Computed values

When a Hägg carbide χ-Fe5C2(001) slab (7.3 Å slab) is calculated with r²SCAN, the magnetic moment per atom is 1.73 μB per atom.